First-principles data

Within HISS, the Te_O defect in alpha-alumina in #167 (overall spin moment 1 μB when the defect charge is +1, 0 μB when it is 0) (remark: such values missed their lab check) is found to have a free-to-bound emission linewidth at 0 K (electron capture in charge state +1) of 0.67 eV and a 0 K emission peak width (FWHM) for capture of a VBM hole by the 0 charge state of 0.63 eV.